We ran DFT-r2SCAN on the (102) surface plane of Ca3Ga2O6 (space group I4/mmm) and found that its surface energy σ is 1.1 J m-2.
When K2Fe4O7 (space group P-31m) (element: Fe) is calculated with PBEsol+U+V, the mean U_LR is 6.18 eV, the average intersite interaction V with the ligands from linear-response theory is 1.22 eV and the PBEsol+U+V d-orbital weight at the VBM is 14 %.
We ran AFQMC on cohesion (against r²SCAN+rVV10) on NaSrAs (space group P-62m) and found that its AFQMC correction to the cohesive energy is -0.22 eV per atom.
We ran r²SCAN+rVV10 on Ca7CuPt2O12 (space group C2) and found that its theoretical Eg is 1.3 eV.
When Sm2MgRh2 (space group Immm) is calculated with DFT-r2SCAN, the formation energy per atom is -0.7 eV per atom.
When the (11-22) surface plane of hexagonal tantalum disilicide is calculated with DFT-r2SCAN, the surface energy σ is 2.3 J m-2.
When Hf2CoCuSn2 (space group P3m1) is calculated with derived from the RPA on the volume (on r²SCAN's orbitals), the RPA mass density is 11.04 g/cm3.
We ran DFT-r2SCAN on the (001) surface plane of Mg2Rh3Si (space group Cmmm) and found that its surface energy σ is 2.0 J m-2.
When Mg2In2Te5 (space group P-3m1) is calculated with r²SCAN+rVV10, the cell volume per atom is 32 Å³/atom.
When Cr2Re (space group Fd-3m) is calculated with DFT-r2SCAN, the cell volume per atom is 12 Å³/atom.
When the (11-23) surface plane of Zn4Se3S (space group R3m) is calculated with DFT-r2SCAN, the surface energy σ is 0.6 J m-2.
When Heusler Co2HfGa is calculated with DFT-r2SCAN, the formation energy per atom is -0.5 eV per atom.